DFT results

According to HSE06 on r²SCAN geometries, InP (F-43m) with a substitutional germanium concentration of 1.2×10²¹ cm⁻³ (6.25% of the phosphorus sublattice) (neutral dopants in a periodic supercell, lattice constants fixed at the undoped r2SCAN+rVV10 values, without SOC) (remark: not checked against measurements; the mass is rough, as the band is strongly mixed) has a band velocity relative to the undoped band's (corrected for the array's band folding, at the Fermi surface) of 1.05.